Computed values

crystal	case	functional	remark	result
pristine C54 TiSi₂(001)	N atom (bonded to 2 C and Sn; one of 2 alike) of intact adsorbed Sn(NMe2)4, at a coverage of 0.64/nm²	r²SCAN ΔSCF on r²SCAN+rVV10 geometries	not checked against measurements; the thin slab distorts; the surface is metastable, as it has a lower form; partly dissociated, with a bond stretched by over 18%; at best metastable, as a reacted form is lower	N 1s BE shift vs. N bonded to 2 C and Sn in Sn(NMe2)4(g) (WF of adsorbate-free surface added) -1.80 eV; N 1s initial-state CLS (vs. N bonded to 2 C and Sn in gas-phase TDMASn, adsorbate-free surface work function added) -0.02 eV; final-state (screening) part of the N 1s shift (relative to N bonded to 2 C and Sn in gaseous Sn(NMe2)4, after adding the adsorbate-free surface's work function) -1.78 eV
TiN(001)/a-Al₂O₃/TiN(001) (+5.2 O/nm²)	N atom (bonded to 5 Ti at 2.07 to 2.20 Å; 3.1 Å from the defect's centre; in the electrode's outer plane) at N on O's site (1.9 Å into the amorphous Al2O3 from the electrode's outer plane) in a stack	LAK ΔSCF on r²SCAN geometries	atoms' shifts narrowly missed their lab check; one small model of the interface; the stack has a lower, rebuilt form	N 1s binding energy shift with respect to the same atom without the defect -0.15 eV
OH-terminated m-HfO₂(001) (7.6 bridging OH nm⁻²)	N atom (bonded to H and 2 C, and to Hf of the surface) of intact adsorbed HNMe2, at a coverage of 0.95/nm²	PBEsol ΔSCF on r²SCAN+rVV10 geometries	not checked against measurements	N 1s CLS vs. N bonded to H and 2 C in gas-phase HNMe2 -0.01 eV
bare (100)-oriented silicon surface with asymmetric dimers in a primitive (2×2) pattern	N atom (bonded to 2 C and Hf; one of 2 alike) of intact adsorbed Hf(NEtMe)4, at a coverage of 0.42/nm²	r²SCAN ΔSCF on r²SCAN+rVV10 geometries	not checked against measurements	binding-energy offset of the N 1s photoemission line from that of N bonded to one Hf and 2 C in Hf(NMeEt)4 gas 0.25 eV; N 1s core-level shift in the initial-state approximation, referenced to N bonded to 2 C and one Hf in the free Hf(NEtMe)4 molecule 1.68 eV; final-state contribution to the N 1s core-level shift relative to N bonded to 2 C and Hf in gas-phase Hf(NEtMe)4 -1.43 eV